| Compound | System | Method | Net spin on all the Al atoms [electrons] | Net spin on all the Mg atoms [electrons] | Net spin on all the O atoms [electrons] |
|---|---|---|---|---|---|
| θ-alumina | Mg_Al defect, charge +1, spin 1, on the Al site with 6 O at a mean 1.93 Å, about Cs symmetry | HSE06 | -0.03 | -0.01 | 2.04 |